compound; space group; system; theory; result
WSeTe; P63mc; +0.75% biaxial strain parallel to (0001); PBE+D3(BJ); calculated VBM–CBM gap 0.69 eV
ZrTi5N6; C2/m; +1% uniaxial strain along [100]; PET-OMAD-S (machine-learned potential); average volume per atom 9.8 Å³/atom